First-principles data

crystal	symmetry	functional	result
C$_{14}$H$_{16}$CoO$_{9}$	P-1, #2	r2SCAN+rVV10 shifted to the HSE06 gap	direct optical absorption onset E$_{onset}$ at 1 μm⁻¹ 5.15 eV; calculated energy difference ΔE (absorption onset minus band gap) 1.47 eV; direct optical absorption onset E$_{onset}$ at 10 μm⁻¹ 5.20 eV; optical absorption coefficient for vertical transitions at a wavelength of 589 nm 0.00 per μm; theoretical maximum power conversion efficiency of a 0.5 μm thick solar cell from direct absorption 0.0 %
CuCrV4O12	C2	r2SCAN+U shifted to the HSE06 gap	refractive index n along [010] at λ = 589 nm 2.13; n(589 nm) at 26° from c 2.24; real part of the refractive index at 589 nm with the electric field 46° off the a axis 2.89
Fe$_{2}$SbTe$_{3}$	Pm, #6	r2SCAN	magnetic moment per atom 0.00 μB per atom
CsBS3O11	P21/c	r2SCAN	electron effective mass at 4° from c* 0.76 m₀; electron effective mass along [010] 0.82 m₀; effective electron mass at 4° to the a direction 0.84 m₀
W$_{5}$Nb$_{2}$Ta$_{4}$	P-1, #2	r2SCAN	density of states at the Fermi level with spin-orbit coupling 0.83 per eV per atom; cohesive energy E$_{c}$ including the spin-orbit interaction 7.38 eV atom⁻¹
ZnFe$_{3}$Nb$_{2}$	P6$_{3}$/mmc, #194	r2SCAN	EFG tensor eigenvalue V$_{zz}$ for Zn -2.76 ×10²¹ V/m²; EFG asymmetry (Zn) 0.00; absolute value of eQV_zz/h at the zinc nucleus 8.13 MHz; highest nuclear quadrupole resonance frequency of zinc 2.44 MHz
Co$_{6}$YbGe$_{6}$	P6/mmm, #191	r2SCAN	Fermi-level density of states 0.50 per eV per atom
C$_{15}$H$_{11}$ClLiN$_{3}$O$_{4}$	P-1, #2	r2SCAN+rVV10	effective mass of electrons 3.30 m₀